DFT results

Within MACE-MPA-0 (machine-learned potential), B2 AlNi (Pm-3m) (+1.5% (001) biaxial strain) is found to have a lowest optical phonon at the zone centre (negative if imaginary) of 265.3 cm⁻¹.